First-principles data

crystal & space group & functional & calculated smallest direct gap [eV] \\
\hline
Zn$_3$SbBr$_3$ & R3m, rhombohedral & HSE06 & 2.10 \\